Calculated properties

* a-Si<sub>3</sub>N<sub>4</sub> with 4.3 NH<sub>2</sub>/nm² and 4.3 NH/nm², tricarbonyl(trimethylenemethane)ruthenium adsorbed on a full inhibitor layer of methanesulfonic acid (bound by MeSO3H + NH2* → CH3SO3* + NH3; 3.4 per nm²), less one molecule per cell,, slab cell with a surface area of 1.16 nm²: transition-state theory on rev-vdW-DF2//r2SCAN+rVV10 (remark: not checked against measurements; one patch of a glass that a learned potential made; the slab has a lower form; with estimated vibrations) Arrhenius activation energy of molecular desorption (250 °C) 0.47 eV, log10 of the rate constant of molecular desorption in s⁻¹ (150 °C) 11.9, log10 of the rate constant of molecular desorption in s⁻¹ (250 °C) 13.0
* amorphous SiO2 with 4.1 OH per nm², bis(ethylcyclopentadienyl)ruthenium adsorbed on a full inhibitor layer of trimethoxy(phenyl)silane (bound by SiPh(OMe)3 + H* → SiC8H11O2* + CH4O; 2.1 per nm²), 1.45 nm² cell: transition-state theory on r2SCAN+rVV10 (remark: not checked against measurements; one patch of a glass that a learned potential made; the slab has a lower form; with estimated vibrations) Arrhenius activation energy of molecular desorption (250 °C) 0.63 eV, log10 of the prefactor of molecular desorption in s⁻¹ (250 °C) 18.2, log10 of the rate constant of molecular desorption in s⁻¹ (150 °C) 10.8, log10 of the rate constant of molecular desorption in s⁻¹ (250 °C) 12.2